r²SCAN predicts that Cs4Rb3NaCl8 (R-3m) has a r²SCAN bandgap excluding SOC of 5.44 eV. Measurements on InSb (zincblende, F-43m) find a band gap of 0.18 eV (298 K). r²SCAN predicts that InSb (P42/mnm) has a r²SCAN bandgap excluding SOC of 0.19 eV. r²SCAN gives TlAlSiO4 (Pnma, no. 62) a r²SCAN bandgap excluding SOC of 3.95 eV. r²SCAN gives BaGaSbS4 (P2_1/m, no. 11) a r²SCAN bandgap excluding SOC of 2.48 eV. r²SCAN gives K2SrCr2O8 (R-3m, no. 166) a r²SCAN bandgap excluding SOC of 3.14 eV. r²SCAN predicts that SrAc2H4S2 (I4/mmm, no. 139) has a r²SCAN bandgap excluding SOC of 1.72 eV. r²SCAN gives AgRhCl4 (C2/m) a r²SCAN bandgap excluding SOC of 0.74 eV. r²SCAN gives CH5SeSBr3 (P1, no. 1) a r²SCAN bandgap excluding SOC of 0.38 eV.